Compound & Symmetry & Method & States at the Fermi level [per eV per atom] \\
\hline
Cr4GeC2S & P-6m2 & r2SCAN & 0.32 \\